SrAuSi3 [I4mm], In substituting for Au, 1 in 5; vdW-DF-C09; DOS near E<sub>F</sub> (about ±0.4 eV) 0.257 states/eV per atom
LaAuGe [P6<sub>3</sub>mc], neutral Va<sub>Ge</sub>, supercell of 24 atoms; GGA-PBEsol; DOS near E<sub>F</sub> (about ±0.4 eV) 0.431 states/eV per atom
PdZn<sub>3</sub> [P-6m2], neutral Va<sub>Zn</sub> (next to 12 Zn), supercell of 36 atoms; DFT-LDA; DOS near E<sub>F</sub> (about ±0.4 eV) 0.337 states/eV per atom
TaWGeSi<sub>3</sub> [Amm2], Sb<sub>Si</sub> (next to 5 Si, 2 Ta and 3 W), 1 out of 18; GGA-PBEsol; DOS near E<sub>F</sub> (about ±0.4 eV) 0.265 states/eV per atom
MoRu<sub>2</sub>Ir<sub>2</sub>Al<sub>4</sub> [P3m1], neutral Va<sub>Al</sub> (next to 6 Al and 4 Ir), supercell of 36 atoms; rev-vdW-DF2 (remark: doubtful: a label or description may not fit the structure that was computed); DOS near E<sub>F</sub> (about ±0.4 eV) 0.673 states/eV per atom
GeSi<sub>4</sub>C<sub>4</sub>Sn [P3m1]; GFN1-xTB (tight binding); DOS near E<sub>F</sub> (about ±0.4 eV) 0.082 states/eV per atom
InGaTe<sub>2</sub> [R-3m], neutral Va<sub>In</sub>, supercell of 28 atoms; PBEsol+D3(BJ); DOS near E<sub>F</sub> (about ±0.4 eV) 0.357 states/eV per atom
Ti<sub>3</sub>MoSi<sub>8</sub> [Imm2], neutral Mo<sub>Ti</sub> (site 2 of 2), supercell of 36 atoms; r²SCAN; DOS near E<sub>F</sub> (about ±0.4 eV) 0.403 states/eV per atom